Within HSE06, Pt incorporated on the Ru sublattice in filled skutterudite Ru₄BaSb₁₂ (1 out of 8) is found to have a DOS near EF (about ±0.4 eV) of 0.304 states/eV per atom.
Within PBEsol, neutral antisite Ta on the Mo sublattice (next to 3 Mo, 2 Ta and 3 W) in monoclinic Mo₄W₃Ta₄ (C2/m, No. 12) (supercell of 44 atoms) is found to have a DOS near EF (about ±0.4 eV) of 0.550 states/eV per atom.
A neutral Si vacancy in cubic InCr₆Si (Pm3̄, No. 200) (supercell of 32 atoms) was studied in SCAN, where its DOS near EF (about ±0.4 eV) equals 0.699 states/eV per atom.
Within mBEEF, a neutral Ga vacancy in tetragonal AlGaMn (P4₂/mmc, No. 131) (supercell of 24 atoms) is found to have a DOS near EF (about ±0.4 eV) of 0.493 states/eV per atom, a spin polarisation of the electronic states near the Fermi level of -28.94 %, a cell spin magnetic moment of 18.4 μB and a maximum site-projected spin moment of 2.865 μB.